Calculated properties

We ran PBEsol on Hf substituting for Cr in C11b Cr2Al [I4/mmm] (1 in 18) and found that its substitution energy is 1.3 eV.
When a substitutional tin impurity at the antimony site in GaIn4P3Sb2 [F222] (1 out of 6) is calculated with optB88-vdW (remark: doubtful: it includes the strain energy of another functional's geometry), the substitution energy is 0.7 eV.
When a substitutional gallium impurity at the tin site in Sn2Zn3Au2 [P6_3/mmc] (1 out of 12) is calculated with r²SCAN, the substitution energy is -0.3 eV.
When Si substituting for C in gamma-MoC [P-6m2] (1 in 18) is calculated with LDA (remark: doubtful: it includes the strain energy of another functional's geometry), the substitution energy is 2.6 eV.
When a substitutional antimony impurity at the lead site (site 2 of 7) in SnPb7Se3Te5 [P1] (1 out of 14) is calculated with r²SCAN, the substitution energy is 1.7 eV.
When a substitutional magnesium impurity at the scandium site in Al4ScY [F-43m] (1 out of 8) is calculated with r2SCAN+SOC, the substitution energy is 1.5 eV.
When a substitutional mercury impurity at the aluminum site (next to 8 Al and 4 Ti) in Al6MoTi [P4/mmm] (1 out of 24) is calculated with r²SCAN, the substitution energy is 1.3 eV.
We ran r2SCAN+SOC on a substitutional sulfur impurity at the arsenic site (6-fold site) in ZnCaSrAs2 [Cmc2_1] (1 out of 12) (remark: doubtful) and found that its substitution energy is -0.2 eV.
We ran HSE06 on Pt substituting for Pd in SrPd4Al8 [C2/m] (1 in 8) and found that its substitution energy is -0.5 eV.
When a substitutional copper impurity at the hafnium site (6-fold site) in Hf3Si2 [P4/mbm] (1 out of 18) is calculated with SevenNet-l3i5 (machine-learned potential), the substitution energy is 2.5 eV.
When a substitutional selenium impurity at the fluorine site in GaRbCs2F6 [Fm-3m] (1 out of 18) is calculated with r2SCAN+D4, the substitution energy is 6.0 eV.
When Sc substituting for Y (12-fold site) in Y4CuIn [P21/m] (1 in 16) is calculated with HSE06, the substitution energy is 0.2 eV.
When a substitutional yttrium impurity at the europium site in MgEu2Si2O7 [P-42_1m] (1 out of 8) is calculated with SevenNet-l3i5 (machine-learned potential), the substitution energy is 0.5 eV.
When a substitutional arsenic impurity at the oxygen site (2-fold site) in Rh2HgPdO6 [Cmmm] (1 out of 18) is calculated with TM (remark: doubtful: it includes the strain energy of another functional's geometry), the substitution energy is 2.6 eV.
We ran PET-MAD-S 1.6 (machine-learned potential) on Mg substituting for Ti in 1T-TiSe2 [P-3m1] (1 in 9) (remark: doubtful: it includes the strain energy of another functional's geometry) and found that its substitution energy is 2.0 eV.
When a substitutional lead impurity at the indium site in BiInAg4 [F-43m] (1 out of 4) is calculated with LDA (remark: doubtful: it includes the strain energy of another functional's geometry), the substitution energy is -0.2 eV.
When a substitutional sulfur impurity at the phosphorus site in SrGe2P2 [R-3m] (1 out of 14) is calculated with MS0 (remark: doubtful: it includes the strain energy of another functional's geometry), the substitution energy is -0.3 eV.
We ran HSE06 on a substitutional lead impurity at the gallium site in GaKPo2 [I4/mcm] (1 out of 8) and found that its substitution energy is 0.7 eV.
We ran optB88-vdW on a substitutional chromium impurity at the tungsten site in IrWO4 [Cmmm] (1 out of 4) (remark: doubtful: it includes the strain energy of another functional's geometry) and found that its substitution energy is -0.4 eV.
When Al substituting for Ni in L12 Ni3Fe [Pm-3m] (1 in 24) is calculated with BEEF-vdW (remark: doubtful: it includes the strain energy of another functional's geometry), the substitution energy is -0.8 eV.
When a substitutional lithium impurity at the iron site (next to 8 Fe) in triiron aluminide [Fm-3m] (1 out of 24) is calculated with PBEsol, the substitution energy is 1.2 eV.
We ran MACE-MPA-0 (machine-learned potential) on a substitutional bismuth impurity at the cadmium site in CdBeGe2As4 [I-4] (1 out of 5) and found that its substitution energy is 1.1 eV.
We ran optPBE-vdW on a substitutional zinc impurity at the aluminum site in Al2Pt3Zr [P6_3/mmc] (1 out of 12) and found that its substitution energy is 0.9 eV.
We ran PET-OMAD-S+D3(BJ) (machine-learned potential) on a substitutional indium impurity at the cadmium site (site 4 of 4) in ZnCd4S4Se [Imm2] (1 out of 12) and found that its substitution energy is 0.5 eV.
When Ge substituting for Al in CuGa4Al [I4/mcm] (1 in 4) is calculated with r²SCAN, the substitution energy is 0.7 eV.
We ran BEEF-vdW on a substitutional aluminum impurity at the germanium site (next to 4 Ir and 2 Pt) in PtIr3Ge4 [Pm] (1 out of 16) (remark: doubtful: it includes the strain energy of another functional's geometry) and found that its substitution energy is -0.6 eV.
We ran PBEsol+D3(BJ) on a substitutional sulfur impurity at the oxygen site (6-fold site) in Ga2Ca2O5 [Ima2] (1 out of 20) (remark: doubtful: it includes the strain energy of another functional's geometry) and found that its substitution energy is 3.9 eV.
When a substitutional indium impurity at the aluminum site in AlZn2Ag4 [Cmmm] (1 out of 4) is calculated with SOGGA11 (remark: doubtful: it includes the strain energy of another functional's geometry), the substitution energy is 0.3 eV.
When a substitutional ruthenium impurity at the iron site in Ni2Fe2Mn [R-3m] (1 out of 14) is calculated with r2SCAN+rVV10 (remark: doubtful: it includes the strain energy of another functional's geometry), the substitution energy is 0.4 eV.
We ran r²SCAN on Au substituting for Mg in Mg2Y3Al [P-3m1] (1 in 12) and found that its substitution energy is -1.5 eV.
When a substitutional cadmium impurity at the copper site in CuCo2Hf3 [P4/mmm] (1 out of 4) is calculated with r²SCAN (remark: doubtful: the cells may be in different spin or electronic states, so their differences needn't come from the stated change), the substitution energy is -1.7 eV.
We ran PET-OMat-S (machine-learned potential) on Cu substituting for Ge in L12 Ni3Ge [Pm-3m] (1 in 8) and found that its substitution energy is 1.4 eV.